## Zr5TiNbBi in Amm2, #38
r²SCAN results
volume: 21.9 A^3/atom

## PdSeS in P3m1
r2SCAN+D3(BJ) results
volume: 18.4 A^3/atom

## scheelite strontium tungsten oxide in I4_1/a, #88
PBEsol results
volume: 14.4 A^3/atom

## Mn3Ga2Al2 in C2/m
PBEsol results
volume: 13.1 A^3/atom

## Zn3Cd3S2SeTe3 in Cm, #8
r²SCAN results
volume: 27.4 A^3/atom

## TiNb3S8 in P-3m1, #164
GFN1-xTB (tight binding) results
remark: doubtful: it relaxed to a cell whose proportions differ from the given one's by over 8%
volume: 15.5 A^3/atom

## Ti3MoCu2 in P4/mmm, #123
vdW-DF3-opt2 results
volume: 14.6 A^3/atom

## silver lanthanum double molybdate in I-4, #82
HSE06 results
volume: 14.1 A^3/atom